Calculated properties

Calculations on a-In-Sn-O (In:Sn = 9:1) containing an H_i defect (charge state -1, H bonded to two In atoms (1.82 and 1.91 Å), closest O 2.66 Å away from H) with r2SCAN (remark: a learned potential made the glass; this method's wavenumbers just missed their lab check) yield a wavenumber of the stiffest harmonic H mode of 1709 cm-1 and a net atomic charge of H from Bader analysis of -0.44 e. With r2SCAN, we obtain for amorphous indium hafnium zinc oxide (In:Hf:Zn = 3:1:2 in atomic ratio) with interstitial hydrogen (q = -1, d(H–In) = 1.76 Å, d(H–Hf) = 2.35 Å, d_min(H···O) = 2.66 Å) (remark: a learned potential made the glass; this method's wavenumbers just missed their lab check) a wavenumber of the stiffest harmonic H mode of 1646 cm-1 and a net atomic charge of H from Bader analysis of -0.42 e. With r2SCAN, we obtain for interstitial H in amorphous In-Ga-Sn-Zn oxide (In:Ga:Sn:Zn = 2:1:1:2) (q = -1, d(H–Zn) = 1.66 Å, d(H–In) = 1.82 Å, d_min(H···O) = 2.53 Å) (remark: a learned potential made the glass; this method's wavenumbers just missed their lab check) a wavenumber of the stiffest harmonic H mode of 1865 cm-1 and a net atomic charge of H from Bader analysis of -0.45 e. Calculations on a single H substituting for one O in amorphous In–Si oxide of composition In:Si = 14:1 (charge state -1, H bonded to two In atoms (1.82 and 2.21 Å), closest O 2.65 Å away from H) with r2SCAN (remark: a learned potential made the glass; this method's wavenumbers just missed their lab check) yield a wavenumber of the stiffest harmonic H mode of 1400 cm-1 and a net atomic charge of H from Bader analysis of -0.48 e.